formula, symmetry, case, functional, remark, density of states within about 0.4 eV of the Fermi level [states/eV per atom], spin polarisation near the Fermi level [%], net spin moment of the cell [μB]
Ti-Pt-Cu-Al compound Ti2PtCuAl2, P-6m2, "substitutional manganese on the titanium site, 1 in 16", DFT-r2SCAN, "doubtful: the cells may be in different spin or electronic states, so their differences needn't come from the stated change", 0.590, -4.83, 3